Calculated properties

Task: estimate the r2SCAN+rVV10 result for a film of TiAl3(001) on HfGeTe4(010).
Answer: smallest cross-interface atomic separation 2.63 Å and interface dipole 0.0618 eV

Q: What does r2SCAN+rVV10 give for a film of RbSmS2(10-14) on Tm2O2S(0001), lattice match 2?
A: The work per unit area to separate the interface into two free surfaces is 0.596 J/m^2, the smallest cross-interface atomic separation is 2.26 Å and the interface dipole is -0.477 eV.

Q: What does HSE06+SOC give for an Al0.1875Ga0.8125As0.9375Sb0.0625/GaAs0.875P0.125 heterostructure (substrate: AlAs(001))?
A: The conduction band offset ΔE_c (positive if lower in Al0.1875Ga0.8125As0.9375Sb0.0625) is -0.0423 eV, the valence band offset ΔE_v (positive if lower in GaAs0.875P0.125) is 0.0195 eV, the calculated band gap of Al0.1875Ga0.8125As0.9375Sb0.0625 is 1.39 eV and the calculated band gap of GaAs0.875P0.125 is 1.37 eV.

Task: estimate the r2SCAN+rVV10 with HSE06 band edges result for a trigonal La2O3(01-11)/AgGaTe2(110) junction.
Answer: valence band offset ΔE_v (positive if lower in AgGaTe2) -2.41 eV and conduction band offset ΔE_c (positive if lower in AgGaTe2) 1.81 eV

Q: What does r2SCAN+rVV10 with HSE06 band edges give for Sr3Ti2O7(001) covered by LaMg(100) (remark: this method failed a lab check: a barrier's change between two metals on one substrate)?
A: The φ_Bn is 0.0362 eV and the φ_Bp is 3.42 eV.

Task: estimate the r2SCAN+rVV10 result for a film of Zr3GeO8(001) on ScN(100).
Answer: work per unit area to separate the interface into two free surfaces 1.56 J/m^2, smallest cross-interface atomic separation 2.03 Å and interface dipole 1.62 eV

Task: estimate the r2SCAN+rVV10 result for a film of MgF2(110) on Mg2Si(110).
Answer: work per unit area to separate the interface into two free surfaces 1.02 J/m^2, smallest cross-interface atomic separation 2.22 Å and interface dipole 0.173 eV

Task: estimate the r2SCAN+rVV10 result for the LaScO3(001)/TiN(001) interface.
Answer: interface distance d_int 2.07 Å

Q: What does r2SCAN+rVV10 with HSE06 band edges give for a Sb2AsS2(20-1)/Ba3P4(010) junction?
A: The valence band offset ΔE_v (positive if lower in Ba3P4) is 0.0520 eV and the conduction band offset ΔE_c (positive if lower in Ba3P4) is -0.412 eV.

Task: estimate the r2SCAN+rVV10 result for Sr3MgO [Pm-3m].
Answer: density ρ 3.42 g/cm^3, decomposition energy (negative if stable) 68 meV atom⁻¹, energy of cohesion 3.28 eV/atom and DOS at E_F 0.72 per eV per atom

Task: estimate the r2SCAN+rVV10 with HSE06 band edges result for R3m BaTiO3(11-20) on Pm-3m BaSnO3(110), fit 4.
Answer: valence band offset ΔE_v (positive if lower in BaSnO3) 0.451 eV and conduction band offset ΔE_c (positive if lower in BaSnO3) 1.53 eV

Q: What does r2SCAN+rVV10 give for P63/mmc C(0001) on Pnma BaSi2O5(100) (remark: this method failed a lab check: work of separation)?
A: The work per unit area to separate the interface into two free surfaces is 0.277 J/m^2.

Q: What does r2SCAN+rVV10 give for Pa-3 PtAs2(110) on I-42d CuGaSe2(101)?
A: The work per unit area to separate the interface into two free surfaces is 1.00 J/m^2, the smallest cross-interface atomic separation is 2.34 Å and the interface dipole is 0.100 eV.

Task: estimate the r2SCAN+rVV10 with HSE06 band edges result for CoSb3(110) covered by RhSi(110) (remark: this method failed a lab check: a barrier's change between two metals on one substrate).
Answer: φ_Bn 0.697 eV and φ_Bp 0.0968 eV

Q: What does r2SCAN+rVV10 give for Fm-3m CaO(100) on F-43m ZnSe(110)?
A: The work per unit area to separate the interface into two free surfaces is 0.432 J/m^2, the smallest cross-interface atomic separation is 1.96 Å and the interface dipole is -1.54 eV.

Task: estimate the r2SCAN+rVV10 result for a film of Au(100) on BaWO4(001).
Answer: smallest cross-interface atomic separation 2.58 Å and interface dipole 0.848 eV